Calculated properties

With PBEsol on HSE06 geometries, we obtain for the point defect Tc_Si in α-quartz silica in P3221, trigonal (charge +1, spin 1, about C2 symmetry, nucleus: Si with 4 O at 1.59 to 1.67 Å, 3.21 Å from the atom with the most spin, mean of 2 alike) (remark: the isotropic part lacks core polarization) an isotropic ²⁹Si hyperfine coupling a of -10.3 MHz and an axial ²⁹Si hyperfine coupling b (A∥ = a + 2b) of -1.12 MHz.
With DD-PBE0 on HSE06 geometries, we obtain for Si-site vanadium in β-silicon nitride (charge -2, spin 3/2, about Cs symmetry, nucleus: Si with 4 N at 1.66 to 1.75 Å, 3.18 Å from the atom with the most spin, mean of 2 alike) (remark: the isotropic part lacks core polarization) an isotropic ²⁹Si hyperfine coupling a of -14.9 MHz and an axial ²⁹Si hyperfine coupling b (A∥ = a + 2b) of -0.70 MHz.